DFT results

PBE gives Sn4SeSTe2 (P2/m) (remark: doubtful: it includes the strain energy of another functional's geometry) a heat of formation of -0.33 eV per atom.

r2SCAN+D3(BJ) gives TaW3S8 (Pmm2) (+2% biaxial strain in the (010) plane) a d_max from W to its first coordination shell of 2.429 Å and an out-of-plane strain normal to (010) of -0.598 %.

MACE-MPA-0 (machine-learned potential) predicts that VNbO4 (vanadium niobium oxide) (Cmmm) (ε_biax = -2% in the (100) plane) has a cell volume per atom of 11.3 Å³/atom.

r2SCAN gives TbCuIn (P-62m) (remark: doubtful: the run may have ended in a false, metastable or unconverged electronic or spin state) an electronic DOS in a window of about ±0.2 eV centered on the Fermi energy of 1.959 states/eV per atom, a spin polarization near the Fermi level of -80.81 % and a max. atomic spin moment m_s of 6.030 μB.

PBE predicts that CaRu2P2 (calcium ruthenium phosphide) (I4/mmm) has an electronic DOS in a window of about ±0.2 eV centered on the Fermi energy of 0.282 states/eV per atom.

SevenNet-l3i5 (machine-learned potential) predicts that Al3Te2S (P-3m1) has a polycrystalline shear modulus in the Voigt-Reuss-Hill approximation of 29.81 GPa, an E_VRH of 75.87 GPa, an elastic modulus C11 of 92.92 GPa, an elastic modulus C12 of 32.52 GPa, an elastic modulus C13 of 41.54 GPa and an elastic modulus C33 of 82.99 GPa.

PBEsol predicts that GeSSe (Cc) (-3% uniaxial deformation along [001], cell otherwise fixed) has a strain-induced change in total energy of 4.238 meV atom⁻¹ and an axial stress under uniaxial loading (tensile positive) of -1.804 GPa.

PBEsol predicts that cubic BaTiO3 (Pm-3m) has a ρ of 6.179 g cm⁻³, an average distance from each atom to its closest neighbor of 2.151 Å, a lattice parameter a of 3.972 Å and a mean distance d_avg of the 12 nearest atoms from the Ba site of 2.809 Å. In the lab, BaTiO3 (Pm-3m) shows a density of 6.017 g/cm³ (cubic, above 393 K) and a = 3.98 Å (perovskite (E2_1), indexed as cubic perovskite type).

r2SCAN+SOC predicts that rock-salt ZrN (remark: without LO-TO splitting) has a top zone-centre optical mode of 488 cm^-1.

r2SCAN gives Cd2SnS3 (P-3m1) (remark: doubtful: the gap is so narrow that the bands may be inverted) an electron band mass of 0.22 m₀.

PET-OMAD-S (machine-learned potential) gives BaSrTi2O6 (Amm2) a cell volume per atom of 12.3 Å³/atom.

PBE gives Ga3AlN4 (C2/m) a ρ of 6.434 g cm⁻³, an average distance from each atom to its closest neighbor of 2.090 Å, a lattice parameter a of 9.908 Å, a b-axis length of 2.986 Å, a cell parameter along the c axis of 5.177 Å and an angle between the a and c axes of the conventional cell of 99.99 deg.

PBE gives In2GaAlO6 (R3) (at 7.5 GPa) a calculated energy gap of 2.23 eV.

HSE06+D3(BJ) predicts that wurtzite AlAs has a calculated energy gap of 2.41 eV. When AlAs (zincblende, F-43m) is measured, the band gap is 2.15 eV (300 K, indirect, excitonic gap, photoluminescence).

r2SCAN gives ordered Ga0.5Al0.5BN2 (Cm) (ε_biax = -1% in the (100) plane) a d_max from Ga to its first coordination shell of 1.920 Å and an out-of-plane strain normal to (100) of 0.490 %.

PBEsol predicts that SnSrNCl (R3m) has a cell volume per atom of 22.1 Å³/atom.

PBEsol predicts that a free-standing 2D crystal of Hf2TiSnS8 (hafnium titanium tin sulfide) (ε_biax = +1.6% in plane) has a calculated direct band gap of 0.728 eV.

PBE predicts that PbAl2SnO6 (lead aluminum tin oxide) (R3) has a lattice parameter a of 5.314 Å, a cell parameter along the c axis of 13.86 Å, a ρ of 6.990 g cm⁻³ and an average distance from each atom to its closest neighbor of 1.987 Å.

PBE0@PBE gives diopside (CaMgSi2O6) (C2/c) a calculated direct band gap of 7.537 eV.

HSE06@PBE predicts that InBN2 (R3m) has a calculated direct band gap of 1.910 eV.

BLYP gives CaCuNiP2 (calcium copper nickel phosphide) (I-4m2) a heat of formation of -0.66 eV per atom.

r2SCAN+rVV10 predicts that β-GaN has an incompressibility of 195 GPa. As measured, GaN (wurtzite, P63mc) has a bulk modulus of 207 GPa (single crystal, X-ray diffraction).

PBE gives Co2PtSi6 (cobalt platinum silicide) (P-3m1) a calculated energy gap of 0.00 eV.

r2SCAN gives ZrWO5 (zirconium tungsten oxide) (Pm) (remark: doubtful) a heat of formation of -2.83 eV per atom.